Calculated properties

Q: What does HSE06+D3(BJ)//r2SCAN+rVV10 give for Bi 2-mer on clean Ge(100) reconstructed p(2×2) with buckled dimers (lowest-energy structure found, unreacted with the surface) (remark: the same calculation in r2SCAN+rVV10 missed its lab check)?
A: The E$_b$ = (E$_{slab}$ + n E$_{atom}$ − E$_{cluster}$/slab)/n is 3.14 eV.

Q: What does rev-vdW-DF2 give for Mn_6 cluster on monolayer MoTe$_2$ (lowest-energy structure found, unreacted with the surface) (remark: the same calculation in r2SCAN+rVV10 missed its lab check; rests on an intact structure that is metastable against reacting with the surface; its magnetic state differs between methods)?
A: The E$_b$ = (E$_{slab}$ + n E$_{atom}$ − E$_{cluster}$/slab)/n is 1.86 eV and the E_3 + E_3 − E$_N$ (adsorbed clusters, N the total number of atoms) is 0.28 eV.

Task: estimate the rev-vdW-DF2 result for a 3-atom Sb cluster on α-cristobalite SiO2(101) with 2.4 OSiMe3 and 2.4 OH per nm² (lowest form found, unreacted with the surface) (remark: the same calculation in r2SCAN+rVV10 missed its lab check; may include a change of the surface itself; an atom lies within the surface).
Answer: E$_b$ = (E$_{slab}$ + n E$_{atom}$ − E$_{cluster}$/slab)/n 2.03 eV

Q: What does DFT-PBEsol give for a supported Nb_2 cluster on θ-TaN(0001) terminated by a complete NH layer at the next N positions (lowest-energy structure found, unreacted with the surface) (remark: the same calculation in r2SCAN+rVV10 missed its lab check; rests on an intact structure that is metastable against reacting with the surface; the program warned about an electronic state; an idealized termination)?
A: The E$_b$ = (E$_{slab}$ + n E$_{atom}$ − E$_{cluster}$/slab)/n is 5.68 eV.

Q: What does HSE06+D3(BJ)//r2SCAN+rVV10 give for a 4-atom Sb cluster on Si(100)-(2×1):H with one H on each dimer atom (lowest-energy structure found, unreacted with the surface) (remark: the same calculation in r2SCAN+rVV10 missed its lab check; a much lower form may have been missed; the flat form isn't level)?
A: The E$_b$ = (E$_{slab}$ + n E$_{atom}$ − E$_{cluster}$/slab)/n is 2.48 eV.

Task: estimate the DFT-PBEsol result for Nb2 cluster on Ag(111) (lowest-energy structure found, unreacted with the surface) (remark: the same calculation in r2SCAN+rVV10 missed its lab check; the program warned about an electronic state).
Answer: E$_b$ = (E$_{slab}$ + n E$_{atom}$ − E$_{cluster}$/slab)/n 4.95 eV